DFT results

1. Al3Li [Pm-3m], 0.2 at.% excess Al: r²SCAN + dilute-defect thermodynamics (remark: this method missed its lab check on diffusion in compounds; a lower path may exist) Q_eff (E_f + E_m) for diffusion via Li vacancies at 300 °C 1.88 eV